First-principles data

Crystal  System  Functional  Remark  Result
the gas-phase reaction SiH2(NHtBu)2 + HF → SiHF(NHtBu)2 + H2  -  ωB97M-V//PBE0-D3(BJ)  not checked against measurements; the barrier from the reactants' complex may be much higher  Δ‡H (one step, 298 K, from separated reactants) 103.9 kJ/mol; Gibbs free energy of activation at 298 K and 1 bar (one step, relative to separated reactants) 148 kJ/mol; Gibbs free energy of activation at 500 K and 1 bar (one step, relative to separated reactants) 178 kJ/mol; Gibbs free energy of activation at 700 K and 1 bar (one step, relative to separated reactants) 209 kJ/mol
the gas-phase reaction Al(iPr-amd)Cl2 → Al(CH3)Cl2 + CH3CH(CH3)NC(CH3)NCHCH3  iPr-amd: N,N'-diisopropylacetamidinate  CCSD(T)//PBE0-D3(BJ)  the same calculation in ωB97M-V missed its lab check on main-group barriers; the saddle lies below the separated products; a bond opens before this saddle, over an unknown barrier  ΔH‡(298 K), single step 258.4 kJ/mol